Simulation summary

HSE06 hybrid DFT gives tetragonal barium hafnium oxide (Ba₃Hf₂O₇) (space group I4/mmm) a calculated energy gap of 5.18 eV.

r2SCAN meta-GGA gives rhombohedral Lu₂HfO₄S (space group R-3m) a calculated energy gap of 3.99 eV.

r2SCAN meta-GGA gives triclinic MgAs₂O₅ (space group P-1) a calculated minimum direct band gap of 4.57 eV.

r2SCAN+rVV10 predicts that WSi2N4 (space group P63/mmc) has a calculated energy gap of 2.10 eV.